Computed values

When Au2 Se4 Si1 Sr1 in I222 is calculated with r2SCAN+rVV10, the Si–Se nearest-neighbor distance is 2.30 Å, the Au–Se nearest-neighbor distance is 2.45 Å and the Sr–Se nearest-neighbor distance is 3.15 Å.
When HoBe13 in Fm-3c is calculated with r2SCAN, the nearest-neighbour spacing d(Be–Be) is 2.14 Å and the Ho–Be nearest-neighbor distance is 2.99 Å.
We ran r2SCAN on Fe1 Ir1 Zr4 in I422 and found that its Zr–Fe nearest-neighbor distance is 2.77 Å and its Zr–Ir nearest-neighbor distance is 2.77 Å.
When Hf1 Pu3 Rb4 S8 in R-3m is calculated with r2SCAN+rVV10, the Hf–S nearest-neighbor distance is 2.60 Å, the Pu–S nearest-neighbor distance is 2.80 Å and the Rb–S nearest-neighbor distance is 3.26 Å.
When RbTlSiSeS2 in C2/m is calculated with r2SCAN+rVV10, the Si–S nearest-neighbor distance is 2.09 Å, the Si–Se nearest-neighbor distance is 2.23 Å, the Tl–S nearest-neighbor distance is 2.97 Å and the Rb–S nearest-neighbor distance is 3.36 Å.
We ran r2SCAN+rVV10 on Ba2AuS3 in Immm and found that its Au–S nearest-neighbor distance is 2.41 Å and its Ba–S nearest-neighbor distance is 3.10 Å.
We ran r2SCAN on Ce1 Pt1 Si2 in Cmcm and found that its Pt–Si nearest-neighbor distance is 2.41 Å and its Ce–Si nearest-neighbor distance is 3.18 Å.
When Co2 In1 Nd1 in Pmma is calculated with r2SCAN, the nearest-neighbour spacing d(Co–Co) is 2.45 Å, the Nd–Co nearest-neighbor distance is 2.78 Å and the Co–In nearest-neighbor distance is 2.81 Å.
When Cu2 Ga1 Pt3 in Cmmm is calculated with r2SCAN, the Pt–Ga nearest-neighbor distance is 2.59 Å and the Pt–Cu nearest-neighbor distance is 2.61 Å.
We ran r2SCAN on Hf1 Ti8 in I4/mmm and found that its nearest-neighbour spacing d(Ti–Ti) is 2.86 Å and its Hf–Ti nearest-neighbor distance is 2.96 Å.
When Au1 Ga4 Sc5 in P4/mmm is calculated with r2SCAN, the Sc–Ga nearest-neighbor distance is 2.89 Å and the Sc–Au nearest-neighbor distance is 2.92 Å.
When La4AsTeSe2 in P2/m is calculated with r2SCAN+rVV10, the La–Se nearest-neighbor distance is 3.00 Å, the La–As nearest-neighbor distance is 3.05 Å and the La–Te nearest-neighbor distance is 3.20 Å.
We ran r2SCAN on half-Heusler HfCoBi in F-43m and found that its Co–Bi nearest-neighbor distance is 2.66 Å and its Hf–Co nearest-neighbor distance is 2.66 Å.
We ran r2SCAN on Cu3 Pt4 W1 in I4/mmm and found that its Pt–Cu nearest-neighbor distance is 2.66 Å and its W–Pt nearest-neighbor distance is 2.66 Å.
When C1 Mg2 S1 Sc6 in Fm-3m is calculated with r2SCAN, the Sc–C nearest-neighbor distance is 2.24 Å, the Sc–S nearest-neighbor distance is 2.51 Å and the Sc–Mg nearest-neighbor distance is 3.36 Å.
When V2Cr4Zn3C3 in C2/c is calculated with r2SCAN, the Cr–C nearest-neighbor distance is 1.96 Å, the V–C nearest-neighbor distance is 2.00 Å and the Cr–Zn nearest-neighbor distance is 2.69 Å.
We ran r2SCAN+rVV10 on Ba1 Bi2 Ga1 in C2/c and found that its Ga–Bi nearest-neighbor distance is 2.78 Å and its Ba–Ga nearest-neighbor distance is 3.57 Å.
We ran r2SCAN+rVV10 on Cl8 Na2 Pu1 Sn1 in P2/m and found that its Pu–Cl nearest-neighbor distance is 2.62 Å, its Sn–Cl nearest-neighbor distance is 2.64 Å and its Na–Cl nearest-neighbor distance is 2.71 Å.
When C₂₂H₁₂S₂ in P2₁ is calculated with r2SCAN+rVV10, the C–H nearest-neighbor distance is 1.08 Å, the nearest-neighbour spacing d(C–C) is 1.37 Å and the C–S nearest-neighbor distance is 1.73 Å.
We ran r2SCAN+U on Ba2NiTcO6 in R-3m and found that its Tc–O nearest-neighbor distance is 1.91 Å, its Ni–O nearest-neighbor distance is 2.01 Å and its Ba–O nearest-neighbor distance is 2.84 Å.
We ran r2SCAN on Sc5Ni4Ge6 in Immm and found that its Ni–Ge nearest-neighbor distance is 2.35 Å and its Sc–Ge nearest-neighbor distance is 2.66 Å.
We ran r2SCAN on Co3 P1 Pa1 in I4mm and found that its Co–P nearest-neighbor distance is 2.19 Å and its Pa–Co nearest-neighbor distance is 2.77 Å.
When Hf2 Mg1 S4 in C2/m is calculated with r2SCAN, the Hf–S nearest-neighbor distance is 2.53 Å and the Mg–S nearest-neighbor distance is 2.57 Å.
When Am1 Cs2 O12 Te3 in R-3m is calculated with r2SCAN, the Te–O nearest-neighbor distance is 1.88 Å, the Am–O nearest-neighbor distance is 2.19 Å and the Cs–O nearest-neighbor distance is 3.22 Å.